Relaxed structures from a DFT study of the aqueous equilibrium [Sn(C6H6O7)(OH)2(H2O)2] ⇌ [Sn(C6H5O7)(OH)2(H2O)]⁻ + H2O + H⁺; ligand, in any protonation state: citrate

They can include metastable forms and fragments. Learned potentials proposed many of the starting structures.

A dissolved species (6 C, 9 H, 10 O and 1 Sn atoms, charge -1, singlet), relaxed in B3LYP-D4 in a continuum of water:
26
pbc="F F F"
Sn -1.704 0.435 0.608
O -0.211 -0.808 -0.07
C 0.83 -0.031 -0.649
C 0.448 0.392 -2.08
C -0.844 1.182 -2.288
O -1.741 1.251 -1.346
O -1.029 1.722 -3.382
C 2.107 -0.89 -0.692
C 2.525 -1.474 0.643
O 3.692 -1.652 0.958
O 1.543 -1.833 1.462
C 1.065 1.249 0.212
O 0.053 1.625 0.928
O 2.135 1.854 0.17
H 0.336 -0.528 -2.678
H 1.265 0.969 -2.536
H 2.947 -0.324 -1.109
H 1.914 -1.745 -1.361
O -2.747 1.908 1.472
O -3.233 -0.848 0.39
O -1.258 -0.458 2.637
H -2.961 -1.623 -0.129
H -1.786 -0.089 3.367
H -3.686 1.67 1.53
H 0.666 -1.573 1.029
H -0.327 -0.381 2.913

A dissolved species (6 C, 11 H, 11 O and 1 Sn atoms, charge -1, singlet), relaxed in B3LYP-D4 in a continuum of water:
29
pbc="F F F"
Sn 0.391 0.631 1.721
O 0.335 -0.451 -0.064
C -0.831 -0.247 -0.838
C -1.146 -1.534 -1.629
C -1.133 -2.82 -0.828
O -1.896 -3.75 -1.044
O -0.193 -2.915 0.102
C -0.652 0.949 -1.83
C 0.73 0.963 -2.453
O 0.971 0.434 -3.532
O 1.686 1.578 -1.785
C -2.02 0.162 0.082
O -1.688 0.672 1.226
O -3.184 0.05 -0.302
H -0.367 -1.656 -2.401
H -2.109 -1.443 -2.143
H -0.809 1.894 -1.294
H -1.4 0.869 -2.627
O 0.908 2.242 0.553
O 0.301 -1.004 2.918
O 0.298 1.87 3.315
O 2.615 0.243 1.755
H 0.251 -2.002 0.166
H 1.389 1.903 -0.855
H 1.355 2.95 1.041
H -0.028 -1.781 2.441
H 0.106 1.367 4.122
H 2.943 -0.2 2.557
H 3.178 1.026 1.623

A dissolved species (6 C, 9 H, 10 O and 1 Sn atoms, charge -1, singlet), relaxed in B3LYP-D4 in a continuum of water:
26
pbc="F F F"
Sn -1.058 -1.97 -0.742
O 0.112 -0.787 0.856
C 0.252 0.592 0.445
C 1.427 0.646 -0.54
C 1.405 -0.245 -1.779
O 0.531 -1.197 -1.9
O 2.26 -0.046 -2.645
C 0.547 1.415 1.715
C 1.077 2.834 1.557
O 2.053 3.219 2.183
O 0.422 3.659 0.762
C -1.067 1.009 -0.26
O -1.775 0.071 -0.76
O -1.37 2.21 -0.343
H 2.342 0.384 0.015
H 1.556 1.679 -0.893
H -0.372 1.476 2.323
H 1.297 0.861 2.292
O -2.121 -2.45 -2.377
O -2.478 -2.292 0.657
O 0.128 -3.567 -0.4
H -1.583 -2.368 -3.18
H -0.344 -4.231 0.128
H -2.531 -3.235 0.882
H -0.344 3.179 0.298
H -0.366 -0.846 1.704

A dissolved species (6 C, 9 H, 10 O and 1 Sn atoms, charge -1, singlet), relaxed in B3LYP-D4 in a continuum of water:
26
pbc="F F F"
Sn -1.671 0.464 0.531
O -0.197 -0.839 -0.056
C 0.87 -0.117 -0.658
C 0.516 0.24 -2.115
C -0.75 1.054 -2.38
O -1.665 1.18 -1.461
O -0.899 1.557 -3.497
C 2.126 -1.005 -0.639
C 2.509 -1.537 0.729
O 3.666 -1.727 1.07
O 1.506 -1.834 1.546
C 1.12 1.202 0.138
O 0.104 1.639 0.811
O 2.206 1.779 0.086
H 0.384 -0.707 -2.664
H 1.355 0.768 -2.591
H 2.987 -0.48 -1.068
H 1.923 -1.887 -1.27
O -2.696 2.008 1.297
O -3.106 -0.922 0.3
O -1.254 -0.315 2.614
H -3.966 -0.599 0.615
H -1.756 0.128 3.322
H -3.639 1.79 1.374
H 0.643 -1.571 1.088
H -0.318 -0.269 2.879

A dissolved species with 12 outer waters (6 C, 33 H, 22 O and 1 Sn atoms, charge -1, singlet), relaxed in B3LYP-D4 in a continuum of water:
62
pbc="F F F"
Sn -0.294 0.213 0.383
O 0.885 -1.184 -0.595
C 1.928 -0.535 -1.317
C 1.396 -0.008 -2.664
C 0.138 0.849 -2.638
O -0.462 1.118 -1.525
O -0.305 1.279 -3.715
C 3.048 -1.559 -1.579
C 3.562 -2.268 -0.344
O 4.726 -2.63 -0.223
O 2.677 -2.528 0.603
C 2.474 0.656 -0.476
O 1.657 1.115 0.42
O 3.591 1.121 -0.683
H 1.166 -0.873 -3.305
H 2.178 0.566 -3.183
H 3.892 -1.093 -2.099
H 2.64 -2.345 -2.236
O -1.14 1.908 1.107
O -1.95 -0.923 0.22
O 0.067 -0.553 2.333
H -2.754 -0.49 0.595
H 0.201 -1.557 2.406
H -1.605 1.724 1.94
H 1.793 -2.119 0.327
H 0.721 -0.07 2.939
O -0.464 -3.045 -2.149
H 0.066 -2.398 -1.63
H -1.246 -2.519 -2.418
O 0.272 -3.145 2.46
H 1.161 -3.432 2.2
H -0.323 -3.409 1.705
O -1.512 -3.576 0.47
H -1.119 -3.682 -0.421
H -1.773 -2.619 0.459
O -3.335 2.446 -0.531
H -2.489 2.324 -0.038
H -3.178 2.091 -1.437
O 1.688 0.727 3.918
H 1.231 0.967 4.739
H 1.908 1.589 3.473
O -3.009 1.39 -3.115
H -2.078 1.494 -3.424
H -3.568 1.725 -3.832
O -2.765 -1.366 -2.348
H -2.888 -0.473 -2.732
H -2.493 -1.184 -1.414
O 0.045 4.297 1.654
H -0.404 3.444 1.423
H -0.534 4.716 2.308
O -4.313 0.315 0.933
H -4.093 1.129 0.419
H -4.396 0.613 1.851
O 2.32 2.899 2.421
H 2.241 2.312 1.637
H 1.555 3.509 2.301
O 5.449 -4.021 2.103
H 4.649 -4.098 2.644
H 5.156 -3.533 1.301
O -3.765 5.164 -0.727
H -4.587 5.345 -0.247
H -3.637 4.189 -0.645
